With r2SCAN, we obtain for monoclinic Bi₂AsS₂ (No. 12) a formation energy of -0.29 eV/atom.
Calculations on monoclinic K₂AcSbS₄ (No. 10) with r2SCAN+SOC yield a formation energy of -1.48 eV/atom.
With HSE06, we obtain for LaCu4Zn2 (I4/mmm) (remark: doubtful: it includes the strain energy of another functional's geometry) a formation energy of -0.21 eV/atom.
Calculations on NaCdSb (P4/nmm) with LDA yield a formation energy of -0.34 eV/atom.
Calculations on monoclinic Hg₃STe₂ (No. 9) with HSE06 yield a formation energy of -0.25 eV/atom.
With HSE06, we obtain for orthorhombic In₃GaS₄ (No. 63) a formation energy of -0.59 eV/atom.
With rev-vdW-DF2, we obtain for HfSi3C4 (R3m) (remark: doubtful: it includes the strain energy of another functional's geometry) a formation energy of -0.14 eV/atom.
With LDA, we obtain for KSrI3 (Cmcm) (remark: doubtful: it includes the strain energy of another functional's geometry) a formation energy of -1.91 eV/atom.
Calculations on tetragonal RhAg₂Zn₄ (No. 139) with PET-OMat-S (machine-learned potential) yield a formation energy of -0.17 eV/atom.
Calculations on hexagonal CrAs₂ (No. 194) with HSE06 yield a formation energy of 0.31 eV/atom.
Calculations on Ti5AgAl4 (P4/mmm) with PBEsol yield a formation energy of -0.34 eV/atom.
With r2SCAN, we obtain for tetragonal BaNiRhGe₂ (No. 119) a formation energy of -0.61 eV/atom.
With vdW-DF-cx, we obtain for Ti2SiGe (Pmmm) (remark: doubtful: it includes the strain energy of another functional's geometry) a formation energy of -0.55 eV/atom.
With PBEsol+D3(BJ), we obtain for hexagonal NaSnN (No. 186) a formation energy of -0.37 eV/atom.
Calculations on monoclinic MoFe₅ (No. 12) with LDA (remark: doubtful: it includes the strain energy of another functional's geometry) yield a formation energy of 0.05 eV/atom.
Calculations on hexagonal Ta₃SnPb₂Se₆ (No. 189) with PET-MAD-S 1.6 (machine-learned potential) yield a formation energy of -0.74 eV/atom.